Computed values

At the r2SCAN+U level, NiZnO2 in R-3m, #166 shows a √⟨u²⟩ per Cartesian component for Zn at 0 K of 0.040 Å, a √⟨u²⟩ per Cartesian component for Ni at 0 K of 0.038 Å and a √⟨u²⟩ per Cartesian component for O at 0 K of 0.055 Å.
At the r2SCAN+rVV10 level, Tl2TeI6 in P2_1/c, #14 shows a √⟨u²⟩ per Cartesian component for Tl at 0 K of 0.053 Å, a √⟨u²⟩ per Cartesian component for Te at 0 K of 0.042 Å and a √⟨u²⟩ per Cartesian component for I at 0 K of 0.051 Å.
According to r2SCAN, Sc4GeTe3 in Cmmm, #65 has a √⟨u²⟩ per Cartesian component for Sc at 0 K of 0.050 Å, a √⟨u²⟩ per Cartesian component for Ge at 0 K of 0.041 Å and a √⟨u²⟩ per Cartesian component for Te at 0 K of 0.038 Å.
According to r2SCAN, Ga2Ca3P4 in C2/c, #15 has a √⟨u²⟩ per Cartesian component for Ca at 0 K of 0.055 Å, a √⟨u²⟩ per Cartesian component for Ga at 0 K of 0.043 Å and a √⟨u²⟩ per Cartesian component for P at 0 K of 0.051 Å.
At the r2SCAN level, Ag2TiSnS4 in Pmn21 shows a √⟨u²⟩ per Cartesian component for Ag at 0 K of 0.059 Å, a √⟨u²⟩ per Cartesian component for Ti at 0 K of 0.049 Å, a √⟨u²⟩ per Cartesian component for Sn at 0 K of 0.053 Å and a √⟨u²⟩ per Cartesian component for S at 0 K of 0.062 Å.
According to r2SCAN+rVV10, K2P3 in Fmmm, #69 has a √⟨u²⟩ per Cartesian component for K at 0 K of 0.066 Å and a √⟨u²⟩ per Cartesian component for P at 0 K of 0.062 Å.
At the r2SCAN level, BaHfP2O8 in P-3, #147 shows a √⟨u²⟩ per Cartesian component for Ba at 0 K of 0.043 Å, a √⟨u²⟩ per Cartesian component for Hf at 0 K of 0.030 Å, a √⟨u²⟩ per Cartesian component for P at 0 K of 0.040 Å and a √⟨u²⟩ per Cartesian component for O at 0 K of 0.063 Å.
At the r2SCAN+rVV10 level, pyrophyllite dehydroxylate (Al2Si4O11) shows a √⟨u²⟩ per Cartesian component for Al at 0 K of 0.044 Å, a √⟨u²⟩ per Cartesian component for Si at 0 K of 0.041 Å and a √⟨u²⟩ per Cartesian component for O at 0 K of 0.058 Å.
According to r2SCAN, CaFe2As2 (Ca122) in I4/mmm, #139 has a √⟨u²⟩ per Cartesian component for Ca at 0 K of 0.060 Å, a √⟨u²⟩ per Cartesian component for Fe at 0 K of 0.046 Å and a √⟨u²⟩ per Cartesian component for As at 0 K of 0.044 Å.
At the r2SCAN level, Na2O2 (sodium peroxide) in P-62m, #189 shows a √⟨u²⟩ per Cartesian component for Na at 0 K of 0.061 Å and a √⟨u²⟩ per Cartesian component for O at 0 K of 0.063 Å.
At the r2SCAN+U level, NiPtIrO6 in P-31c shows a √⟨u²⟩ per Cartesian component for Ni at 0 K of 0.041 Å, a √⟨u²⟩ per Cartesian component for Pt at 0 K of 0.025 Å, a √⟨u²⟩ per Cartesian component for Ir at 0 K of 0.026 Å and a √⟨u²⟩ per Cartesian component for O at 0 K of 0.052 Å.
According to r2SCAN, Mn2Ti Laves phase has a √⟨u²⟩ per Cartesian component for Ti at 0 K of 0.042 Å and a √⟨u²⟩ per Cartesian component for Mn at 0 K of 0.040 Å.
According to r2SCAN, CoYC in P4_2/mmc, #131 has a √⟨u²⟩ per Cartesian component for Y at 0 K of 0.037 Å, a √⟨u²⟩ per Cartesian component for Co at 0 K of 0.042 Å and a √⟨u²⟩ per Cartesian component for C at 0 K of 0.054 Å.
At the r2SCAN level, ordered Rb0.5K0.5NO3 in C2/c, #15 shows a √⟨u²⟩ per Cartesian component for Rb at 0 K of 0.057 Å, a √⟨u²⟩ per Cartesian component for K at 0 K of 0.065 Å, a √⟨u²⟩ per Cartesian component for N at 0 K of 0.066 Å and a √⟨u²⟩ per Cartesian component for O at 0 K of 0.086 Å.
At the r2SCAN level, BiCoTi in F-43m, #216 shows a √⟨u²⟩ per Cartesian component for Ti at 0 K of 0.042 Å, a √⟨u²⟩ per Cartesian component for Co at 0 K of 0.039 Å and a √⟨u²⟩ per Cartesian component for Bi at 0 K of 0.029 Å.
According to r2SCAN, SrRh4Si3 in P4/mmm has a √⟨u²⟩ per Cartesian component for Sr at 0 K of 0.039 Å, a √⟨u²⟩ per Cartesian component for Rh at 0 K of 0.034 Å and a √⟨u²⟩ per Cartesian component for Si at 0 K of 0.047 Å.
At the r2SCAN level, NaCl-type hafnium monocarbide shows a √⟨u²⟩ per Cartesian component for Hf at 0 K of 0.025 Å and a √⟨u²⟩ per Cartesian component for C at 0 K of 0.051 Å.
At the r2SCAN+U+rVV10 level, NiSb2F12 (nickel(II) hexafluoroantimonate) in P-1, #2 shows a √⟨u²⟩ per Cartesian component for Ni at 0 K of 0.042 Å, a √⟨u²⟩ per Cartesian component for Sb at 0 K of 0.035 Å and a √⟨u²⟩ per Cartesian component for F at 0 K of 0.065 Å.
At the r2SCAN+rVV10 level, BaYTe2F in P4/mmm shows a √⟨u²⟩ per Cartesian component for Ba at 0 K of 0.048 Å, a √⟨u²⟩ per Cartesian component for Y at 0 K of 0.039 Å, a √⟨u²⟩ per Cartesian component for Te at 0 K of 0.044 Å and a √⟨u²⟩ per Cartesian component for F at 0 K of 0.074 Å.
At the r2SCAN level, KRuO4 (potassium perruthenate) in I4_1/a, #88 shows a √⟨u²⟩ per Cartesian component for K at 0 K of 0.063 Å, a √⟨u²⟩ per Cartesian component for Ru at 0 K of 0.044 Å and a √⟨u²⟩ per Cartesian component for O at 0 K of 0.075 Å.
At the r2SCAN+rVV10 level, Sc3AsTe3 in P2_1/m, #11 shows a √⟨u²⟩ per Cartesian component for Sc at 0 K of 0.048 Å, a √⟨u²⟩ per Cartesian component for As at 0 K of 0.040 Å and a √⟨u²⟩ per Cartesian component for Te at 0 K of 0.039 Å.
At the r2SCAN+U level, CoGe(BO3)2 in R-3 shows a √⟨u²⟩ per Cartesian component for Co at 0 K of 0.039 Å, a √⟨u²⟩ per Cartesian component for Ge at 0 K of 0.032 Å, a √⟨u²⟩ per Cartesian component for B at 0 K of 0.049 Å and a √⟨u²⟩ per Cartesian component for O at 0 K of 0.050 Å.
According to r2SCAN, GaZnON in Pmc2_1, #26 has a √⟨u²⟩ per Cartesian component for Zn at 0 K of 0.041 Å, a √⟨u²⟩ per Cartesian component for Ga at 0 K of 0.036 Å, a √⟨u²⟩ per Cartesian component for O at 0 K of 0.052 Å and a √⟨u²⟩ per Cartesian component for N at 0 K of 0.050 Å.
At the r2SCAN level, CdLi2SiO4 in Pmn2_1, #31 shows a √⟨u²⟩ per Cartesian component for Li at 0 K of 0.079 Å, a √⟨u²⟩ per Cartesian component for Cd at 0 K of 0.040 Å, a √⟨u²⟩ per Cartesian component for Si at 0 K of 0.042 Å and a √⟨u²⟩ per Cartesian component for O at 0 K of 0.056 Å.
According to r2SCAN, CaTiB2O6 in R-3, #148 has a √⟨u²⟩ per Cartesian component for Ca at 0 K of 0.049 Å, a √⟨u²⟩ per Cartesian component for Ti at 0 K of 0.039 Å, a √⟨u²⟩ per Cartesian component for B at 0 K of 0.052 Å and a √⟨u²⟩ per Cartesian component for O at 0 K of 0.056 Å.
At the r2SCAN level, TiAsTe in Immm, #71 shows a √⟨u²⟩ per Cartesian component for Ti at 0 K of 0.041 Å, a √⟨u²⟩ per Cartesian component for As at 0 K of 0.039 Å and a √⟨u²⟩ per Cartesian component for Te at 0 K of 0.034 Å.
According to r2SCAN+U, In2MnF8 in C2/m, #12 has a √⟨u²⟩ per Cartesian component for Mn at 0 K of 0.045 Å, a √⟨u²⟩ per Cartesian component for In at 0 K of 0.035 Å and a √⟨u²⟩ per Cartesian component for F at 0 K of 0.067 Å.
According to r2SCAN, LaP5 (lanthanum pentaphosphide) in P2_1/m, #11 has a √⟨u²⟩ per Cartesian component for La at 0 K of 0.039 Å and a √⟨u²⟩ per Cartesian component for P at 0 K of 0.052 Å.
According to r2SCAN, monoclinic bismuth(III) oxide has a √⟨u²⟩ per Cartesian component for Bi at 0 K of 0.033 Å and a √⟨u²⟩ per Cartesian component for O at 0 K of 0.063 Å.
At the r2SCAN+rVV10 level, Hf3Te2 in I4/mmm, #139 shows a √⟨u²⟩ per Cartesian component for Hf at 0 K of 0.031 Å and a √⟨u²⟩ per Cartesian component for Te at 0 K of 0.035 Å.
According to r2SCAN, GaAg2SbS4 in Pmn2_1, #31 has a √⟨u²⟩ per Cartesian component for Ag at 0 K of 0.055 Å, a √⟨u²⟩ per Cartesian component for Ga at 0 K of 0.045 Å, a √⟨u²⟩ per Cartesian component for Sb at 0 K of 0.044 Å and a √⟨u²⟩ per Cartesian component for S at 0 K of 0.055 Å.
At the r2SCAN level, HfCr3GaSe8 in R3m, #160 shows a √⟨u²⟩ per Cartesian component for Ga at 0 K of 0.042 Å, a √⟨u²⟩ per Cartesian component for Cr at 0 K of 0.043 Å, a √⟨u²⟩ per Cartesian component for Hf at 0 K of 0.034 Å and a √⟨u²⟩ per Cartesian component for Se at 0 K of 0.041 Å.